crystal & symmetry & system & theory & remark & result \\
\hline
ceria (CeO2) & Fm-3m & Mn on Ce's site & DFT-r2SCAN & - & nearest-neighbour Mn–O distance, charge state -1 1.89 Å; off-center distance of the Mn dopant, charge state -1 0.88 Å \\
HfZrO$_{4}$ & P$\bar{1}$ & $\mathrm{Mn_{Zr}}$ defect, atomically ordered alloy & DD-RSH-CAM & this charge state isn't settled & nearest-neighbour Mn–O distance, charge state -1 1.86 Å; off-center distance of the Mn dopant, charge state -1 0.27 Å; nearest-neighbour Mn–O distance, charge state -2 2.09 Å; off-center distance of the Mn dopant, charge state -2 0.07 Å \\
hexagonal La$_{2}$O$_{3}$ & - & $\mathrm{Mn_{i}}$ defect & DFT-r2SCAN & this charge state isn't settled & nearest-neighbour Mn–O distance, charge state -4 1.91 Å; nearest-neighbour Mn–O distance, charge state -5 2.00 Å \\
alpha-TeO2 & P41212 & Mn on Te's site & DFT-r2SCAN & - & nearest-neighbour Mn–O distance, charge state +3 1.56 Å; off-center distance of the Mn dopant, charge state +3 0.56 Å; nearest-neighbour Mn–O distance, charge state +2 1.57 Å; off-center distance of the Mn dopant, charge state +2 0.44 Å; nearest-neighbour Mn–O distance, charge state 0 1.71 Å; off-center distance of the Mn dopant, charge state 0 0.33 Å \\